Calculated properties

r2SCAN+rVV10 run on MoSi2(110)/w-Al0.86B0.14N(0001)/MoSi2(110) heterostructure under short-circuit boundary conditions, 8 cation planes thick, ordered alloy with zigzag chains of the rarer cation, tetragonal MoSi2 strained to fit the film, abrupt single-domain model, at the interface that the polarization points toward (remark: not checked against measurements; an electrode reconstructed) finished: number of contacts from film Al to electrode Mo, normalized by interface area = 10.8 per nm², d_min(Al_film–Mo_electrode) = 2.62 angstrom, average Al(film)–Mo(electrode) bond length = 2.89 angstrom